Calculated properties

1. SnIn2O5 in Pbcn: r2SCAN+rVV10 total magnetic moment per atom 0.00 μB per atom
2. selenium(II) bromide (SeBr2) in P4_2/mnm: r²SCAN total magnetic moment per atom 0.00 μB per atom
3. In5NiV2 in P4/mbm: r²SCAN total magnetic moment per atom 0.00 μB per atom
4. MnRu3Ge6 in Pcc2: r²SCAN total magnetic moment per atom 0.00 μB per atom
5. Cd4CuO5 in C2/m: r2SCAN+U (remark: the magnetic order is undecided) total magnetic moment per atom 0.10 μB per atom
6. manganese germanium nitride (MnGeN2) in Pna2_1: r²SCAN total magnetic moment per atom 0.00 μB per atom
7. NbAgSiS4 in Pnma: r2SCAN+rVV10 total magnetic moment per atom 0.00 μB per atom
8. Au2PtO5 in C2/m: r²SCAN (remark: the magnetic order is undecided) total magnetic moment per atom 0.00 μB per atom
9. HfZn2O4 in Pbcn: r²SCAN total magnetic moment per atom 0.00 μB per atom
10. Co2K2O5 in Cmcm: r²SCAN total magnetic moment per atom 0.00 μB per atom
11. AlZnCo4U4 in P4/m: r²SCAN (remark: the magnetic order is undecided) total magnetic moment per atom 0.66 μB per atom
12. MnMgO2 in R-3m: r²SCAN total magnetic moment per atom 0.00 μB per atom
13. ScIn2N3 in I4/mmm: r²SCAN total magnetic moment per atom 0.00 μB per atom
14. KSbTe2 in C2/c: vdW-DF-cx total magnetic moment per atom 0.00 μB per atom
15. WCuSi in Pbcm: r²SCAN total magnetic moment per atom 0.00 μB per atom
16. SbO5P in C2/c: r2SCAN+rVV10 total magnetic moment per atom 0.00 μB per atom